First-principles data

| formula | system | theory | remark | result |
|---|---|---|---|---|
| NH on the Si-terminated (110) surface of Mo3Si | - | optB88-vdW//rev-vdW-DF2 | the same calculation in rev-vdW-DF2 missed its lab check | formation energy ΔE_f with respect to gaseous NH3 and H2 -0.42 eV |
| PF2* on Ru(0001) | - | rev-vdW-DF2 | this method missed its lab check | reaction energy to form it from the gases HF, PH3 and H2 -2.87 eV |
| CH3C(N)CH2O* on Cu(111) | - | RPBE//rev-vdW-DF2 | the same calculation in rev-vdW-DF2 missed its lab check | formation energy relative to CH4(g), NH3(g), H2O(g) and H2(g) 5.51 eV |
| CHNH2 adsorbed on Al/Sc-terminated Al3Sc(111) | - | r2SCAN+rVV10//rev-vdW-DF2 | the same calculation in rev-vdW-DF2 missed its lab check | reaction energy to form it from the gases CH4, NH3 and H2 0.75 eV |
| adsorbed IrCl on the Si-terminated (011) facet of IrSi (axes chosen so that b < a < c) | - | optB88-vdW//rev-vdW-DF2 | the same calculation in rev-vdW-DF2 missed its lab check | formation energy relative to Ir(s), HCl(g) and H2(g) -0.34 eV |
| an O vacancy in amorphous In-Ga-Zn oxide (In:Ga:Zn = 2:1:1) | mean over 6 sites with 3 In + 1 Zn around the O site, Fermi level at the conduction band minimum, against ½O2 | HSE06 | a learned potential made the glass; not checked against measurements | formation energy of the defect in the +2 charge state 2.78 eV |
| interstitial oxygen in amorphous indium gallium zinc oxide (In:Ga:Zn = 10:1:1) | at a site where it rests at charge 0 as a peroxide ion, with O bonded to In at 2.28 Å, In at 2.28 Å, and O bonded to Ga at 1.92 Å, In at 2.23 Å, In at 2.60 Å, Fermi level at the conduction band minimum, against ½O2 | HISS | a learned potential made the glass; not checked against measurements, and a related check on crystals missed; one site in one model | formation energy of the defect in the 0 charge state 0.93 eV |
| O-site F in amorphous In-Ga mixed oxide ([In]:[Ga] = 2:1) | site: O, original bonds: In 2.16/2.17/2.25/2.30 Å, Fermi level: CBM, reference states: ½F2 and ½O2 | HISS | a learned potential made the glass; not checked against measurements; one site in one model; may include the glass's own relaxation; includes a lasting rearrangement of the glass | formation energy of the defect in the -1 charge state 1.07 eV |
| Ru(PF3)3 adsorbed on Ru/Si-terminated CsCl-type RuSi(110) | - | optB88-vdW//rev-vdW-DF2 | the same calculation in rev-vdW-DF2 missed its lab check | reaction energy to form it from solid ruthenium and gaseous HF, PH3 and H2 -8.00 eV |
| an O vacancy near the interface of amorphous HfO2 on amorphous Al2O3 | 0.5 Å into the amorphous Al2O3 from interface 2, at a site bonded to 2 Al + 1 Hf, Fermi level at the VBM of amorphous HfO2, against O2 molecules | r2SCAN | one site in one model; a nearby site is lower; a lower state of another sort isn't counted; not converged with the cell's size; a lower structure may be missing; not checked against measurements | formation energy, charge state +2 1.61 eV |
| AlH2Cp adsorbed on Al-terminated γ-TiAl(110) | - | r2SCAN+rVV10//rev-vdW-DF2 | the same calculation in rev-vdW-DF2 missed its lab check; a bond is so stretched that an adsorbate may be little more than its pieces; some starts fell apart, so it may be short-lived; the slab's lower magnetic state isn't used | formation energy (against AlH2Cp(g)) -2.47 eV; formation energy relative to Al(s), CH4(g) and H2(g) 4.94 eV |
| F_i in a-Ga-Zn-O (Ga:Zn = 1:2) | fluoride site at q = -1, F–Zn bond lengths 2.03 and 2.16 Å, Fermi level at the CBM, referenced to ½F2 | DD-PBE0 | a learned potential made the glass; not checked against measurements; one site in one model | formation energy of the defect in the -1 charge state -3.75 eV |
| Al-site In near the a-Al2O3/a-InGaZn4O7 interface | 0.2 Å into the amorphous InGaZn4O7 from interface 1, at a site bonded to 5 O, Fermi level at the VBM of amorphous InGaZn4O7, against tetragonal In and fcc Al | r2SCAN | one site in one model; not checked against measurements | formation energy, charge state 0 3.64 eV |
| chain-C6 adsorbed on Mo(110) | chain-C6: a chain of bare carbon atoms | r2SCAN+rVV10//rev-vdW-DF2 | the same calculation in rev-vdW-DF2 missed its lab check | formation energy ΔE_f with respect to gaseous CH4 and H2 7.29 eV |
| O adatom on Si-terminated TaSi2(10-12) | - | r2SCAN+rVV10//rev-vdW-DF2 | the same calculation in rev-vdW-DF2 missed its lab check; the surface itself rearranges | formation energy ΔE_f with respect to gaseous H2O and H2 -1.51 eV |
| CH3CHC on Si-terminated C54-TiSi2(111) | - | RPBE//rev-vdW-DF2 | the same calculation in rev-vdW-DF2 missed its lab check | formation energy ΔE_f with respect to gaseous CH4 and H2 3.73 eV |